zincblende GeSi (No. 216), substitutional tin impurity at the silicon site (Sn_{Si}), ordered model, neutral by HSE06 (partly with r2SCAN force constants) + T-matrix (remark: not checked against measurements; the real, disordered material conducts heat much less well) => phonon-scattering resonance frequency f_res 2.2 THz